gaseous n-C6H14, name: hexane by binary-encounter-Bethe (BEB) theory on G0W0 levels//ωB97X-D3(BJ) (remark: not checked against measurements) => total electron-impact ionization cross section at 12 eV 0.104 Å², total electron-impact ionization cross section at 15 eV 1.84 Å², total electron-impact ionization cross section at 20 eV 5.96 Å², total electron-impact ionization cross section at 30 eV 12.1 Å², total electron-impact ionization cross section at 50 eV 16.9 Å², total electron-impact ionization cross section at 70 eV 17.9 Å²
hydroxylated hexagonal La2O3(0001), with 10.0 OH per nm², surface O atom (bonded to 3 La, and to B of the adsorbate; 0.8 Å below the adsorbate-free surface's top heavy atom) beside reacted B2H6 (rearranged), coverage 0.83 per nm² by r2SCAN on r2SCAN+rVV10 geometries (remark: one of several forms of this termination; the surface is metastable, as it has a lower form; other products may be lower) => Bader charge of O (ground state) -1.53 e